Calculated properties

| formula | method | remark | result |
|---|---|---|---|
| Fm-3m Pt(110) on Pm-3m NbRh3(110), fit 3 | r²SCAN+rVV10 | - | separation work 6.39 J m⁻²; minimum interfacial distance 2.72 Å; ΔΦ (Pt relative to NbRh3) 1.41 eV |
| P42/mnm SnO2(100) with a P63/mmc WS2(0001) overlayer, lattice match 2 | r²SCAN+rVV10 | - | separation work 0.330 J m⁻²; minimum interfacial distance 3.00 Å; interface dipole barrier -0.757 eV |
| P63/mmc MoS2(0001) with a Pa-3 SrN2O6(111) overlayer | r²SCAN+rVV10 | - | separation work 0.199 J m⁻²; minimum interfacial distance 3.07 Å; interface dipole barrier 0.000137 eV |
| Pna21 MgGeN2(100) with a Pnma Ca2SiO4(100) overlayer | r²SCAN+rVV10 | - | separation work 1.87 J m⁻²; minimum interfacial distance 1.97 Å; interface dipole barrier -2.67 eV |
| P42/mnm SnO2(110) with a Pnnm CaBr2(010) overlayer | r²SCAN+rVV10 | - | separation work 1.15 J m⁻²; minimum interfacial distance 2.23 Å; interface dipole barrier 0.134 eV |
| P42/mnm MoO2(100) with a P63/mmc Os(0001) overlayer, lattice match 3 | r²SCAN+rVV10 | - | separation work 2.46 J m⁻²; minimum interfacial distance 2.01 Å; ΔΦ (Os relative to MoO2) -0.904 eV |
| Pnma SrH2(100) with a Fm-3m Au(111) overlayer | r²SCAN+rVV10 | this method failed a lab check: work of separation | separation work 1.33 J m⁻² |
| Fd-3m Si(110) with a Cmce P(010) overlayer, lattice match 2 | r²SCAN+rVV10 | - | separation work 1.16 J m⁻²; minimum interfacial distance 2.29 Å; interface dipole barrier 0.258 eV |
| Fm-3m BaS(100) with a P-421m BaSe3(001) overlayer | r²SCAN+rVV10 | - | separation work 0.377 J m⁻²; minimum interfacial distance 2.31 Å; interface dipole barrier 1.40 eV |
| P63mc CdSe(10-10) with a P6/mmm LaGa2(0001) overlayer | r²SCAN+rVV10 | this method failed a lab check: work of separation | separation work 1.84 J m⁻² |
| Pnma TiSi(001) on Fm-3m KBr(110) | r²SCAN+rVV10 | this method failed a lab check: work of separation | separation work 0.680 J m⁻² |
| Fm-3m PbF2(110) with an I4/mmm Na2HgO2(001) overlayer, lattice match 2 | r²SCAN+rVV10 | - | separation work 0.470 J m⁻²; minimum interfacial distance 2.37 Å; interface dipole barrier -1.07 eV |
| P4mm BaTiO3(100) with an I4/mmm La2O2Te(102) overlayer | r²SCAN+rVV10 | - | separation work 1.69 J m⁻²; minimum interfacial distance 1.86 Å; interface dipole barrier -1.20 eV |
| F-43m InSb(110) with a Pnma Na2S5(110) overlayer | r²SCAN+rVV10 | - | separation work 0.266 J m⁻²; minimum interfacial distance 2.58 Å; interface dipole barrier -1.21 eV |
| Immm Rb2PtS2(001) with a P42/nmc ZrO2(001) overlayer | r²SCAN+rVV10 | - | separation work 0.360 J m⁻²; minimum interfacial distance 3.01 Å; interface dipole barrier 1.57 eV |
| C2/m CuAl(001) with an I4/mmm In(101) overlayer, lattice match 2 | r²SCAN+rVV10 | - | separation work 2.09 J m⁻²; minimum interfacial distance 2.58 Å; ΔΦ (In relative to CuAl) -0.493 eV |
| F-43m ScAuSn(110) with a P6/mmm HfB2(10-11) overlayer | r²SCAN+rVV10 | this method failed a lab check: work of separation | separation work 2.79 J m⁻² |
| F-43m AlAs(110) with a Pm-3m ZrRh3(110) overlayer | r²SCAN+rVV10 | this method failed a lab check: work of separation | separation work 3.30 J m⁻² |
| Pm-3m ScPd3(110) on Fm-3m ThO2(110), fit 2 | r²SCAN+rVV10 | this method failed a lab check: work of separation | separation work 1.35 J m⁻² |
| Pnma TiSi(001) with a P63/mmc Tb(10-11) overlayer | r²SCAN+rVV10 | - | separation work 2.96 J m⁻²; minimum interfacial distance 2.82 Å; ΔΦ (Tb relative to TiSi) -0.743 eV |
| R-3c AlF3(0001) with a R-3m Sr3P2O8(0001) overlayer | r²SCAN+rVV10 | - | separation work 0.291 J m⁻²; minimum interfacial distance 2.58 Å; interface dipole barrier -0.348 eV |
| I4/mmm Ba2ZrO4(001) on P-4m2 InGaAs2(001) [zincblende (100)] | r²SCAN+rVV10 | - | separation work 1.08 J m⁻²; minimum interfacial distance 1.90 Å; interface dipole barrier -2.92 eV |
| F-43m ZnSe(110) with an I4/mmm Na2HgO2(110) overlayer | r²SCAN+rVV10 | - | separation work 0.477 J m⁻²; minimum interfacial distance 1.98 Å; interface dipole barrier -2.10 eV |
| R3m KNO3(11-20) with an Im-3m Nb(111) overlayer | r²SCAN+rVV10 | this method failed a lab check: work of separation | separation work 5.25 J m⁻² |